Calculated properties

crystal & symmetry & system & method & remark & result \\
\hline
rutile-phase TiO2 containing 2 Al in place of Ti and 1 vacant O site per 8 formula units & - & (110) layer lattice-matched by strain to SnO2, lowest in energy of the arrangements tried, space group P1, parent rutile cell axes with a ≤ b & PBEsol on r²SCAN+rVV10 geometries & not checked against measurements & mean Z*_aa(O) -2.33 e; mean oxygen dynamical effective charge along the b axis -2.48 e; mean Z*_cc(O) -2.70 e \\
cubic aluminum phosphide & - & - & GGA-PBEsol & - & aluminum–phosphorus distance for the 4 closest phosphorus neighbors 2.37 Å; Al–P bond-stretching stiffness for each of the 4 P atoms closest to Al 6.3 eV/Å² \\
amorphous In-Ga-O with In:Ga = 1:1 & - & O atom (of a hydroxyl; neighbours In at 2.07 Å (which has 4 O), In at 2.18 Å (5 O); H at 0.981 Å; 0.98 Å from the defect) at interstitial H (charge +1; as a hydroxyl; nearest metals In at 2.6 Å, In at 2.7 Å, Ga at 2.8 Å, In at 2.8 Å and Ga at 2.9 Å), broadened by 1 eV, energy scale aligned to the experimental peak of ZnO & LAK with a full core hole on r²SCAN geometries & such values missed their lab check; a learned potential made the glass & O K-edge absorption onset at a cross section of 0.25 Mb 532.60 eV; center of gravity of the O K-edge absorption from 528 to 548 eV 539.41 eV; O K-edge NEXAFS peak energy (sole peak) 538.8 eV \\
single rhodium adatom on suspended monolayer MoS2 (1H polytype) without defects & - & - & HSE06+rVV10 on r²SCAN+rVV10 geometries & not checked against measurements & ΔE‡ for passage through the sheet, relative to the landing site 3.83 eV \\
Al3Sc & Pm-3m & Si on Sc's site & RPBE on r²SCAN geometries & not checked against measurements & E_sol(Si), μ_Si = E_bulk(Si), μ_Sc = E_bulk(Sc) 3.04 eV \\
amorphous SiO2 with 4.1 OH per nm² & - & full inhibitor layer of 1,2-ethanedithiol (bound by ethanedithiol → C2H5S2* + H*, opening a bond of the surface), 1.45 nm² cell, 3.4 molecules per nm² & r²SCAN+rVV10 & one patch of a glass that a learned potential made; sensitive to the site; the slab has a lower form; this layer may not form & widest pinhole diameter upon removal of the most weakly adsorbed molecule 3.6 Å; vdW surface coverage fraction 0.87; widest opening diameter 2.1 Å; mean molecular height above the surface, measured to the topmost atom 3.5 Å \\
a-InGaZnO4 (low density, 5.53 g/cc) & - & O atom (bonded to 1 In, 1 Ga and 1 Zn; 3.52 Å from the defect) at interstitial H (charge +1; as a hydroxyl; nearest metals Zn at 2.5 Å, Zn at 2.5 Å, In at 2.8 Å, Zn at 3.4 Å and In at 3.5 Å) & LAK on r²SCAN geometries & such values missed their lab check; a learned potential made the glass & NQCC C_Q for ¹⁷O 5.36 MHz \\
aqueous reaction of water with the GaSb model cluster GaCl2(H2O)-SbH2 that breaks the Ga–Sb bond & - & microsolvated by 3 additional waters, hydrolysis in pure water & LC-ωPBE-D3(BJ)/SMD//B3LYP-D4 & this method missed its lab check; the change with temperature is unreliable; the metal has fewer neighbors than in many solids, so may react far more easily than its film; the metal may hold too few waters; ωB97M-V's barriers on metals are below measured ones & log10 of the Eyring rate constant per bond (s⁻¹) in pure water at 80 °C 0.8; log10 of the Eyring rate constant per bond (s⁻¹) in pure water at 160 °C 1.4 \\